Calculated properties

Task: estimate the r2SCAN result for the lanthanum manganese aluminum sulfide La3MnAlS7 [P63].
Answer: elastic compliance sum S11 + S12 at 0 K 12.3 1/TPa, S13 at 0 K -8.60 1/TPa and S33 at 0 K 27.1 1/TPa

Q: What does r2SCAN give for Ca2AlSbO6 [P21/c] (at 300 K)?
A: The κ_ph ∥ a is 7.8 W m⁻¹ K⁻¹, the lattice contribution to the b-axis thermal conductivity is 7.5 W m⁻¹ K⁻¹ and the lattice part of the thermal conductivity along c is 8.0 W m⁻¹ K⁻¹.

Q: What does r2SCAN give for SrCa2V2O8 [R-3] (at 300 K)?
A: The cutoff frequency for 50% of the phonon heat transport in 100 nm grains is 95 cm^-1 and the cutoff frequency for 90% of the phonon heat transport in 100 nm grains is 401 cm^-1.

Q: What does r2SCAN give for LiNdTi2O6 [Pmc21] (at 300 K)?
A: The cutoff frequency for 50% of the phonon heat transport in 100 nm grains is 79 cm^-1 and the cutoff frequency for 90% of the phonon heat transport in 100 nm grains is 296 cm^-1.

Q: What does HSE06 + spin-orbit coupling give for holes in zinc-blende GeSi [F-43m]?
A: The S at carrier concentration 1e+18 cm⁻³ and T = 600 K is 548 uV/K, the S at carrier concentration 1e+19 cm⁻³ and T = 600 K is 353 uV/K, the S at carrier concentration 1e+20 cm⁻³ and T = 600 K is 180 uV/K and the S at carrier concentration 1e+21 cm⁻³ and T = 600 K is 62 uV/K.

Task: estimate the r²SCAN + spin-orbit coupling result for Cd2SnGeAs4 [I-4] (remark: The undoped crystal's own electrons and holes change the coefficient by 10 μV/K or more up to 10¹⁸ per cm³ at 300 K, up to 10¹⁹ at 600 K and up to 10²⁰ at 900 K, and the second set's often at heavier doping and lower temperature too. Those values, of which some even have their sign reversed, hang on the gap, and on giving electrons and holes the same relaxation time. r2SCAN usually makes a gap too narrow. HSE06 gives these bands a gap of 0.39 eV).
Answer: Seebeck coefficient at zero doping and T = 300 K -87 uV/K, Seebeck coefficient at zero doping and T = 600 K -71 uV/K and Seebeck coefficient at zero doping and T = 900 K -64 uV/K

Q: What does r2SCAN give for LiAlAs2O7 [C2]?
A: The Fröhlich polaron constant α of conduction electrons is 2.26, the electron polaron binding energy E_p is 160 meV, the electron polaron mass is 0.74 m_e, the Fröhlich α (holes) is 6.46 and the ⟨ħω_LO⟩ is 68 meV.

Q: What does r²SCAN+rVV10 give for BiSb3Te6 [Cm] (at 300 K)?
A: The third- to second-order force ratio F_3/F_2 in percent at classical thermal displacements is 21, the four-phonon percentage of the total scattering rate of heat-carrying phonons is 7 and the tunnelling contribution as a percentage of thermal conductivity is 14.